Task: estimate the PET-MAD-S 1.6 (machine-learned potential) result for titanium carbide (space group Fm3̄m, #225) (lattice parameters set to VC values).
Answer: bulk modulus 378 GPa
In experiments on unstrained TiC (NaCl structure, Fm-3m), the bulk modulus is 242 GPa (from elastic constants).

Task: estimate the PBE+D3 result for ordered CuIn₀.₅Al₀.₅Te₂ (space group I4̄, #82).
Answer: bulk modulus 53 GPa

Task: estimate the PET-MAD-S 1.6 (machine-learned potential) result for HgCu₂SiTe₄ (space group I4̄, #82).
Answer: bulk modulus 53 GPa

Task: estimate the r2SCAN meta-GGA result for rock-salt tin arsenide (space group Fm3̄m, #225).
Answer: bulk modulus 73 GPa

Task: estimate the PET-MAD-S 1.6 (machine-learned potential) result for Mo₂W₂TaHf (space group Imm2, #44).
Answer: bulk modulus 198 GPa

Task: estimate the MACE-MPA-0 (machine-learned potential) result for Fe3MnPtNi (space group P3m1).
Answer: bulk modulus 162 GPa

Q: What does PET-OMAD-S (machine-learned potential) give for BiAuPd₂ (space group Fm3̄m, #225)?
A: The bulk modulus is 140 GPa.

Q: What does MACE-MPA-0 (machine-learned potential) give for Al₂Ga₂SbBi₃ (space group Pm, #6) (remark: doubtful: it relaxed to a cell whose proportions differ from the given one's by over 8%)?
A: The bulk modulus is 14 GPa.